| Compound | Case | Method | Remark | Number of tail bonds in the gauche conformation [per cell] | Mean molecule–substrate bond count [per molecule] | Average O(molecule)–Nb(surface) bond distance [Å] | Average C(molecule)–Nb(surface) bond distance [Å] |
|---|---|---|---|---|---|---|---|
| bare Nb(110) substrate | ordered monolayer of the carboxylic acid C5H10O2 (R-COOH → RCOO* + ½ H2, R = butyl), grafting density 5.21 molecules/nm², 2 per simulation cell | rev-vdW-DF2 | a carboxylate has bent over, and binds through its carbon too | 0 | 8.5 | 2.26 | 2.50 |